First-principles data

Formula  System  Functional  Remark  Stable charge state at the VBM of amorphous InGaZn4O7 [e]  q(E_F = E_CBM), a-InGaZn4O7 [e]
C replacing O near the interface of an amorphous Al2O3 layer on amorphous InGaZn4O7  0.3 Å into the amorphous Al2O3 from interface 1  DFT (r2SCAN)  one site in one model; shallow levels aren't counted; includes a wider rearrangement of the stack; its depth differs with its charge  6  2